Simulation summary

PBE+U run on β-Mn2V2O7, (100)-plane biaxial strain: +2% finished: net moment = 0.91 μB per atom
PBEsol run on tetragonal SmLaSb2Te2 (P4mm), (100) plane strained biaxially by +1.5%, remaining dimensions unchanged finished: net moment = 0.87 μB per atom